r2SCAN predicts that a (331) slab of antifluorite diberyllium carbide (Be termination above C) has a Be surface-atom displacement along the outward normal, referenced to the slab center of -0.09 angstrom.
r2SCAN gives a (010) slab of orthorhombic CZGS (Cu2S2 termination above ZnGeS2) a Cu surface-atom displacement along the outward normal, referenced to the slab center of -0.51 angstrom and a S surface-atom displacement along the outward normal, referenced to the slab center of 0.07 angstrom.
r2SCAN gives a (110) slab of Ag2AsOF5 in Imm2 (F termination above Ag) a F surface-atom displacement along the outward normal, referenced to the slab center of -0.60 angstrom.
r2SCAN gives a (100) slab of TaVO5 in Pnma (O termination above V) an O surface-atom displacement along the outward normal, referenced to the slab center of -0.16 angstrom.